Calculated properties

crystal, symmetry, case, theory, remark, result, expt.
ZrNbSe₄, I4̄m2, "-1.5% [001] uniaxial strain, lateral dimensions fixed", LDA, -, DOS near EF (about ±0.2 eV) 0.365 states/eV per atom; elastic strain energy 1.340 meV/atom; axial stress under uniaxial loading (tensile positive) -1.232 GPa, -
YGa₃, Pm3̄m, constrained to the YAl₃ lattice, r2SCAN, -, DOS near EF (about ±0.2 eV) 0.388 states/eV per atom; mean Fermi speed 8.013 10⁵ m/s, -
In₃Sb₂, P3̄m1, -, PBEsol+D3, doubtful: it includes the strain energy of another functional's geometry, E_form 0.03 eV atom⁻¹, -
RbCuS, P63/mmc, -, r2SCAN, -, lowest optical-branch frequency at the BZ center (negative for an imaginary mode) 61.38 1/cm, -
Mo4ZnC2P, P-6m2, -, PBEsol, -, E_form -0.19 eV atom⁻¹, -
TaNbV, Imma, -, HSE06, -, cell volume per atom 16.6 Å³ per atom, -
Al₂B₄N₃P₃, C222, uniaxially strained by +3% along [100], PBEsol, -, cell volume per atom 10.3 Å³ per atom, -
LuNi₄Sn, F4̄3m, -, PBEsol, -, ρ(300 K) 40.8 micro-ohm cm, -
Ti₂NbAl₂, Amm2, constrained to the Ti₂VAl₂ lattice, PBEsol, -, DOS near EF (about ±0.2 eV) 0.832 states/eV per atom; free-carrier plasma energy averaged over all directions 3.202 eV; (ρλ)_avg over directions 14.43 10⁻¹⁶ Ω m², -
WGe₂, P6₂22, constrained to the CrGe₂ lattice, CHGNet 0.3.0 (machine-learned potential), -, lowest optical-branch frequency at the BZ center (negative for an imaginary mode) 36.96 1/cm, -
stannite Cu₂ZnSiTe₄, I4̄2m, uniaxially strained by -1.5% along [110], PBEsol, doubtful: the gap is so narrow that the bands may be crossed or inverted, computed E_gap 0.10 eV, "unstrained Cu2ZnSiTe4 (stannite, I-42m): band gap = 1.47 eV (300 K, direct)"
GaTaO₄, F4̄3m, -, r2SCAN, -, lowest optical-branch frequency at the BZ center (negative for an imaginary mode) 18.62 1/cm; average high-frequency dielectric constant 2.248; directionally averaged long-wavelength refractive index 1.499; ne − no 0.000, -
ordered K₀.₅Rb₀.₅O, Imm2, -, MS-PBEl, -, E_form -1.02 eV atom⁻¹, -
BaAgAl, P4/nmm, -, SOGGA, -, DOS near EF (about ±0.2 eV) 0.908 states/eV per atom, -
Ga3AlNSb3, Pmm2, -, LDA, -, cell volume per atom 22.9 Å³ per atom, -
MgScYAl, F-43m, -, PBEsol, -, cell volume per atom 22.2 Å³ per atom, -